{"formula": "rhombohedral Ti₃CoS₆", "sg": "R3̄, No. 148", "xc": "PBEsol", "crystallographic density Dx [g cm⁻³]": 4.205, "average nearest-neighbour interatomic distance [Å]": 2.315, "unit cell dimension a [Å]": 5.726, "lattice parameter c [Å]": 16.48, "average Co-site bond length (6 nearest neighbors) [Å]": 2.280}
{"formula": "trigonal Sb₄TeSe₃Cl₄", "sg": "P3m1, No. 156", "xc": "PET-OMAD-S+D3(BJ) (machine-learned potential)", "cell volume per atom [Å³ per atom]": 27}